First-principles data

At the r2SCAN meta-GGA level, Ru_i in CDO (SiCOH), CH3/Si = 2/3 (charge +2, mean over cells' lowest sites) (remark: this method missed its lab check; the glass is a bond-switching model) shows a NN distance around Ru of 2.18 Å.